Simulation summary

LuCuO3 [Pnma], (100)-oriented surface, 12.2 Å thick film | HSE12s+SOC | electron affinity 5.11 eV
InSb5Se4Te5 [Cm], ultrathin sheet, 1L nanosheet | LDA (remark: doubtful) | electron affinity 4.42 eV